First-principles data

Compound & Space group & Method & Result \\
\hline
AgCu$_2$Na$_2$KP$_2$ & P$\bar{3}$m1 & DD-r2SCANH with spin-orbit coupling & excess of the least direct gap over the band gap by DD-r2SCANH 0.00 eV \\
ordered Sb$_2$Se$_{2.25}$S$_{0.75}$ & P$\bar{1}$ & HSE06+D3 & computed least direct gap 1.49 eV; computed band gap with spin-orbit coupling 1.34 eV; density 5.89 g/cm³; energy above competing phases 4 meV/atom \\